Computed values

Task: estimate the r2SCAN+rVV10 with HSE06 band edges result for Pm-3m BaNbO3(100) on Fd-3m ZnRh2O4(100) (remark: this method failed a lab check: a barrier's change between two metals on one substrate).
Answer: electron barrier height 0.849 eV and hole barrier height 2.09 eV

Task: estimate the r2SCAN+rVV10 with HSE06 band edges result for tetragonal diiron boride (101) on a hexagonal yttrium fluorosulfide (10-10) substrate (remark: this method failed a lab check: a barrier's change between two metals on one substrate).
Answer: electron barrier height 0.866 eV and hole barrier height 2.67 eV